Computed values

1. BaHgBO3 (C2/m): HSE06+D3 magnetic moment per atom 0.00 μB per atom
2. SiOTe (Cmc21): r²SCAN+rVV10 magnetic moment per atom 0.00 μB per atom
3. Be2B3P7O24 (P2/c): r²SCAN+rVV10 magnetic moment per atom 0.00 μB per atom
4. Li2PdBi (F-43m): DFT-r2SCAN magnetic moment per atom 0.00 μB per atom
5. Na2HfF6 (P-31m): DFT-r2SCAN magnetic moment per atom 0.00 μB per atom
6. Na2BaP2 (I4/mmm): r²SCAN+rVV10 magnetic moment per atom 0.00 μB per atom
7. Rb2K2I (P-3m1): r²SCAN+rVV10 magnetic moment per atom 0.00 μB per atom
8. Bi2AuGeSe5 (P2/m): r²SCAN+rVV10 magnetic moment per atom 0.00 μB per atom